Calculated properties

When SnCl4 (space group P2/c) is calculated with GLLB-SC, the electron effective mass m* is 0.93 m_0.
We ran PBEsol+D3(BJ) on kalsilite (KAlSiO4) (space group P63) (-3% biaxial strain in the (11-20) plane) and found that its calculated E_g^dir is 4.657 eV.
When In4P3As (space group Cm) is calculated with PW91 (remark: doubtful: it includes the strain energy of another functional's geometry), the heat of formation is -0.26 eV per atom.
We ran r²SCAN on KSrNbTaO6 (space group F-43m) (in the unit cell of KSrNbBiO6) and found that its mean nearest-neighbour distance is 2.251 Å and its avg. NN distance at the Ta site (6 neighbors) is 2.072 Å.
When Sc2Ge2Te5 (space group P-3m1) (+1% [1-100] uniaxial strain) is calculated with DFT-LDA (remark: doubtful: it includes the strain energy of another functional's geometry), the E(ε) − E(0) is 3.070 meV/atom.
When Sc2Al3BN6 (space group Cm) is calculated with PET-OMat-S (machine-learned potential), the lowest optical phonon frequency at Γ (imaginary shown as negative) is -392.3 cm^-1.
We ran GGA-PBEsol on CaPbSn2O6 (space group P4/mmm) (at 20 GPa) and found that its lattice parameter a is 3.917 Å, its c lattice constant is 7.835 Å, its mass per unit volume is 8.023 g/cm3, its mean nearest-neighbour distance is 2.113 Å, its smallest first-neighbour distance of calcium is 2.715 Å and its maximum first-shell bond length around calcium is 2.769 Å.
When a freestanding sheet of GeSSe (in the unit cell of SnSSe) is calculated with HSE, the calculated band gap is 1.04 eV.
When B2 RuSi (-3% uniaxial deformation along [110], cell otherwise fixed) is calculated with PET-MAD-S 1.6 (machine-learned potential), the E(ε) − E(0) is 14.75 meV/atom and the uniaxial stress σ (positive in tension) is -13.29 GPa.
When ordered InAs0.5P0.5 (space group P-4m2) is calculated with GFN1-xTB (tight binding) (remark: without LO-TO splitting), the ω_max(Γ) is 327 cm^-1.
When LiCuGa2S4 (space group Ama2) is calculated with GGA-PBEsol, the mass per unit volume is 3.737 g/cm3, the lattice parameter a is 7.504 Å, the length of lattice vector b is 7.561 Å and the c lattice constant is 10.59 Å.
We ran MACE-MPA-0 (machine-learned potential) on Ba2PbSnO6 (space group Fm-3m) (at p = 6 GPa) (remark: without LO-TO splitting) and found that its ω_max(Γ) is 735 cm^-1.